{"compound": "gaseous ZrF4(NCMe)", "system": "name: (acetonitrile)tetrafluorozirconium", "method": "ωB97M-V//ωB97X-D3(BJ)", "remark": "not checked against measurements; the ion may have a lower form", "adiabatic electron affinity (rearranged anion) [eV]": 0.66}